Formula, Symmetry, Method, Result
LiTaTe₂, "P6₃/mmc, No. 194", DFT (PBEsol), elastic stiffness coefficient c13 36.07 GPa; elastic stiffness coefficient c33 78.69 GPa; elastic stiffness coefficient c44 35.74 GPa; polycrystalline Poisson's ratio ν (Hill average) 0.234; longitudinal wave velocity of the polycrystalline aggregate 3.564 km/s; polycrystalline shear wave velocity 2.101 km/s
La2W, I4/mmm, DFT (PBEsol), elastic stiffness coefficient c13 21.01 GPa; elastic stiffness coefficient c33 31.14 GPa; elastic stiffness coefficient c44 6.23 GPa; polycrystalline Poisson's ratio ν (Hill average) 0.394; longitudinal wave velocity of the polycrystalline aggregate 2.156 km/s; polycrystalline shear wave velocity 0.903 km/s
PoPBr, P3m1, r2SCAN+D3(BJ), elastic stiffness coefficient c13 14.13 GPa; elastic stiffness coefficient c33 31.54 GPa; elastic stiffness coefficient c44 24.38 GPa; polycrystalline Poisson's ratio ν (Hill average) 0.202; longitudinal wave velocity of the polycrystalline aggregate 3.034 km/s; polycrystalline shear wave velocity 1.855 km/s
ZnAs₂Te, "R3m, No. 160", rev-vdW-DF2, elastic stiffness coefficient c13 28.50 GPa; elastic stiffness coefficient c33 86.88 GPa; elastic stiffness coefficient c44 23.43 GPa; polycrystalline Poisson's ratio ν (Hill average) 0.289